| Compound | Symmetry | Case | Method | Remark | Formation energy from the elements [eV atom⁻¹] | experiment |
|---|---|---|---|---|---|---|
| orthorhombic AuFrSe | Cmcm | - | DFT (r2SCAN) | - | -0.85 | - |
| orthorhombic AgBi$_4$Li$_3$O$_8$Se$_4$Zr$_2$ | C222 | - | MACE-MPA-0 (machine-learned potential) | - | -1.63 | - |
| ScInZnSe3 | Cmcm | - | DFT (PBEsol) | - | -0.98 | - |
| Sc2Pd2Pb | P4/mbm | - | PET-OMat-S (machine-learned potential) | - | -0.77 | - |
| orthorhombic Bi$_4$La$_5$Sb | Immm | - | MACE-MPA-0 (machine-learned potential) | - | -1.11 | - |
| rhombohedral Bi$_2$S$_2$Se | R-3m | - | MACE-MPA-0+D3(BJ) (machine-learned potential) | - | -0.46 | - |
| monoclinic As$_4$S$_7$Sn | Cm | - | DFT-LDA | doubtful: it includes the strain energy of another functional's geometry | -0.26 | - |
| tetragonal CaMnSb$_2$ | P4/nmm | - | MACE-MPA-0 (machine-learned potential) | not the ground state | -0.43 | - |
| trigonal BaCo$_2$F$_6$ | P-31m | - | DFT (PBEsol) | - | -2.37 | - |
| orthorhombic GeNbTa | Pnma | - | SevenNet-l3i5 (machine-learned potential) | - | -0.37 | - |
| NaPb4B3N6 | Im-3m | - | PET-OMAD-S (machine-learned potential) | - | -0.13 | - |
| tetragonal Ag$_5$Cu | P4/mmm | - | DFT (r2SCAN) | - | 0.04 | - |
| orthorhombic BaBi$_2$SrZn | Cmc2$_1$ | - | PET-OMat-S+D3(BJ) (machine-learned potential) | - | -0.70 | - |
| tetragonal CoMo$_2$Ni | I4/mmm | - | SevenNet-0 (machine-learned potential) | - | -0.02 | - |
| cubic AgAlLaY | F-43m | - | DFT-LDA | doubtful: it includes the strain energy of another functional's geometry | -0.26 | - |
| β-B$_3$Si | - | - | rMS-RPBEl | - | -0.04 | - |
| monoclinic Hf$_2$Te$_8$TiZr | C2/m | 2D sheet, number of layers: 1 | r2SCAN+D3(BJ) | - | -0.85 | - |
| cubic Fe$_2$RhTi | F-43m | - | DFT (PBEsol) | - | -0.32 | - |
| monoclinic CdCu$_4$Ge$_2$Te$_8$Zn | C2 | - | SG4 | - | -0.10 | - |
| cubic CaCoH$_6$Li | F-43m | - | LAK | doubtful: it includes the strain energy of another functional's geometry | -0.47 | - |
| hexagonal Ga$_3$Ir$_2$Mg$_3$Rh | P-62m | - | DFT (r2SCAN) | - | -0.53 | - |
| scheelite-type GeO$_4$U | - | - | DFT (PBEsol) | - | -2.42 | - |
| LiCl | F-43m | - | MACE-MPA-0 (machine-learned potential) | - | -1.93 | LiCl (Fm-3m): formation enthalpy = -408.6 kJ/mol (298 K) |
| Ir4Al | I4/m | - | DFT (r2SCAN) | - | -0.32 | - |
| orthorhombic CoMoSi | Pnma | - | DFT (PBEsol) | - | -0.55 | - |
| triclinic BaBi$_2$F$_{12}$ | P-1 | - | HSE06+D3(BJ) | doubtful: it includes the strain energy of another functional's geometry | -2.36 | - |
| ZrIrAlGa | Cmc21 | - | BLYP | doubtful: it includes the strain energy of another functional's geometry | -0.72 | - |
| BaCuTeO6 | P312 | - | DFT (PBEsol) | - | -1.36 | - |
| trigonal Ga$_3$Rh$_2$Ru | P-3m1 | - | MS2 | doubtful: it includes the strain energy of another functional's geometry | -0.67 | - |
| cubic PdSe$_2$ | Pa-3 | - | OFR2 | doubtful: it includes the strain energy of another functional's geometry | -0.30 | - |
| monoclinic GaIn$_7$S$_8$ | Pm | - | DFT (PBEsol) | doubtful: it relaxed to a cell whose proportions differ from the given one's by over 8% | -0.55 | - |
| rhombohedral C$_3$Mo$_2$Zr$_2$ | R3m | - | DFT (r2SCAN) | - | -0.44 | - |